Task: estimate the GGA-PBEsol result for the band of the scissor of CH2 bonded to two C (mixed with the antisymmetric deformation of CH3 bonded to O; antisymmetric deformation of CH3 bonded to C; 2 modes per cell) at the reacting site after the step O-H* + Si(nPr)(OMe)3 → O-Si(nPr)(OMe)2* + MeOH on α-cristobalite SiO₂(101) with a single-silanol density of 4.9 nm⁻² (1.6 nm² surface cell) (remark: not checked against measurements; the product may have lower forms; rough, from few k-points).
Answer: total in-plane IR intensity per cell (both components added) 19 km/mol

Task: estimate the GGA-PBEsol result for the band of the bend of CH bonded to two C and Ru (the 5th highest in wavenumber of 6 such; 2 modes per cell) at the reacting site after the step Si-H* + RuCp2 → Si-Ru(C5H5)* + CpH on H-terminated Si(100)-(2×1) (one H per dimer atom) (1.2 nm² surface cell) (remark: not checked against measurements; the product may have lower forms; rough, from few k-points).
Answer: total in-plane IR intensity per cell (both components added) 3.8 km/mol

Task: estimate the rev-vdW-DF2 result for the band of the antisymmetric Si-N stretch of NH bonded to two Si (one mode per cell) on β-Si₃N₄(0001) functionalized with OH at 6.0/nm² and NH at 6.0/nm² (1.5 nm² surface cell) (remark: not checked against measurements; less sure, as it couples to atoms that were held).
Answer: surface-normal component of the infrared intensity per cell 63 km/mol